Simulation summary

## NiPd2 (I4/mmm)
r2SCAN results
largest atomic moment: 1.08 μB
magnetisation: 0.46 T
size of the spin polarisation at Fermi level: 73 %
lead of parallel spins over the best other order: 28 meV per magnetic atom

## Cu2ZnMn3O8 (P4332)
HSE06+D3 results
largest atomic moment: 2.68 μB
magnetisation: 0.75 T
lead of parallel spins over the best other order: 10 meV per magnetic atom

## Zn6Fe10S21 (P1)
r2SCAN results
largest atomic moment: 3.46 μB
magnetisation: 0.00 T
lead of parallel spins over the best other order: -465 meV per magnetic atom

## VO2 (P4/mnc)
r2SCAN+U results
largest atomic moment: 0.74 μB
magnetisation: 0.00 T
lead of parallel spins over the best other order: -12 meV per magnetic atom

## Co2FeSe3 (R-3c)
r2SCAN+rVV10 results
remark: the magnetic order is undecided
largest atomic moment: 3.35 μB
magnetisation: 0.00 T
size of the spin polarisation at Fermi level: 0.00 %

## MnAlBO5 (Pnnm)
r2SCAN+U results
largest atomic moment: 2.51 μB
magnetisation: 0.00 T
lead of parallel spins over the best other order: -6 meV per magnetic atom

## FeCoP (P-62m)
OFR2 results
largest atomic moment: 1.86 μB
magnetisation: 0.77 T
size of the spin polarisation at Fermi level: 46 %
lead of parallel spins over the best other order: 51 meV per magnetic atom

## SnTcO4 (I41md)
HSE06 results
largest atomic moment: 1.74 μB
magnetisation: 0.00 T
lead of parallel spins over the best other order: -84 meV per magnetic atom

## SrCrCoPdP3 (Pnma)
r2SCAN results
largest atomic moment: 2.49 μB
magnetisation: 0.00 T
size of the spin polarisation at Fermi level: 0.00 %
lead of parallel spins over the best other order: -117 meV per magnetic atom

## La2BiNiO6 (P-1)
r2SCAN+U+rVV10 results
largest atomic moment: 1.66 μB
magnetisation: 0.00 T
lead of parallel spins over the best other order: -51.1 meV per magnetic atom

## Cu2VO5 (Pnnm)
r2SCAN results
largest atomic moment: 0.50 μB
magnetisation: 0.00 T
lead of parallel spins over the best other order: -45 meV per magnetic atom

## CsVSe2 (I-42d)
r2SCAN+rVV10 results
largest atomic moment: 1.82 μB
magnetisation: 0.18 T
lead of parallel spins over the best other order: 30 meV per magnetic atom

## MgSn2VO6 (R3)
r2SCAN+U results
largest atomic moment: 2.25 μB
magnetisation: 0.00 T
lead of parallel spins over the best other order: -2 meV per magnetic atom

## Cr2CoNi2Be20Al5 (I-4m2)
r2SCAN results
largest atomic moment: 2.34 μB
magnetisation: 0.19 T
size of the spin polarisation at Fermi level: 57 %
lead of parallel spins over the best other order: 6 meV per magnetic atom

## YVI5 (P2/c)
r2SCAN+U+rVV10 results
remark: the magnetic order is undecided
largest atomic moment: 2.71 μB
magnetisation: 0.00 T
lead of parallel spins over the best other order: 0.0 meV per magnetic atom

## CuSc2O3(TeO3) (P21/c)
r2SCAN+rVV10 results
largest atomic moment: 0.65 μB
magnetisation: 0.00 T
lead of parallel spins over the best other order: -5 meV per magnetic atom